Simulation summary

compound & system & theory & remark & lower bound on log10 of the ratio of uptake rates, Ru(0001) to SiOCH, at 250 °C & lower bound on log10 of the ratio of uptake rates, Ru(0001) to SiOCH, at 350 °C & orders of magnitude by which uptake on Ru(0001) is faster than on SiOCH at 250 °C, upper limit & orders of magnitude by which uptake on Ru(0001) is faster than on SiOCH at 350 °C, upper limit \\
\hline
bare Ru(0001) surface versus a methylated amorphous SiO$_2$ surface used to model SiOCH, with 2.8 Si-CH$_3$ and 1.4 OH per nm² & initial uptake of tricarbonyl(trimethylenemethane)ruthenium after the inhibitor 1-hexyne (100 Pa; a layer with a one-molecule gap in each cell wherever it stays), P$_{prec}$ = 10 Pa & transition-state theory on optB88-vdW//r2SCAN+rVV10 (no better than guessing on published processes) & r2SCAN+rVV10 missed its lab check on sticking probabilities; first steps on ideal surfaces, not a film's selectivity; one patch of a glass that a learned potential made; the limits are for a further step that takes 1 s or no time; the slab may have a lower form; this approach missed its lab check on selectivity; uptake on Ru(0001) is rough; uptake on SiOCH may be too low & -19.2 & -16.3 & -17.6 & -12.7 \\